First-principles data

Compound & Space group & System & Theory & Remark & Result \\
\hline
diamond cubic silicon & Fd-3m & C–N complex (C$_{i}$–N$_{Si}$), charge -1, C1 symmetry, local vibrational mode: the 2nd highest of 5 & HSE06 at r2SCAN's lattice & - & vibrational wavenumber in the harmonic approximation using a cell with 64 sites and a single k point 726 cm-1 \\
OH-terminated amorphous SiO$_{2}$ (4.1 OH nm⁻²) & - & gain peak (mostly the antisymmetric deformation of CH3 bonded to O) in the infrared difference spectrum (after less before, reacting groups only, field normal to the surface, 20 cm-1 line width) of the step O-H* + SiPh(OMe)3 → O-SiPh(OMe)2* + MeOH, supercell cross-section 1.5 nm² & r2SCAN+rVV10 & such values missed their lab check in r2SCAN+rVV10; one small patch, and a learned potential made the glass; the product may have lower forms & harmonic vibrational frequency 1488 cm-1 \\
HfO$_{2}$(-111) (monoclinic, hydroxylated, terminal OH 2.3/nm², bridging OH 2.3/nm²) & - & band of the bend of NH bonded to C and Hf (mixed with the skeletal bend at OH bonded to two Hf; the lower in wavenumber of 2 such; one mode per cell) at the reacting site after the step OH* + aniline → NHPh* + H2O, supercell cross-section 1.3 nm² & rev-vdW-DF2 & such values missed their lab check in r2SCAN+rVV10; the product may have lower forms; less sure, as it couples to atoms that were held & harmonic vibrational frequency 446 cm-1 \\
β-Si$_{3}$N$_{4}$(0001) with 6.0 NH$_{2}$/nm² and 6.0 NH/nm² & - & band of the bend of NH bonded to two Si (mixed with the antisymmetric Si-N stretch of NH bonded to two Si; the higher in wavenumber of 2 such; 9 modes per cell), supercell cross-section 1.5 nm² & rev-vdW-DF2 & such values missed their lab check in r2SCAN+rVV10 & intensity-weighted band center in the harmonic approximation 1188 cm-1 \\